Simulation summary

| Formula | Space group | Method | Unit-cell parameter a [Å] | b [Å] | Lattice parameter c [Å] | Mass density [g/cc] | Mean nearest-neighbour distance [Å] | ∠(a, c) of the conventional cell [degrees] |
|---|---|---|---|---|---|---|---|---|
| Hf3ZrC2N2 | Pm | DFT (PBEsol) | 5.593 | 3.231 | 5.594 | 11.82 | 2.271 | 109.4 |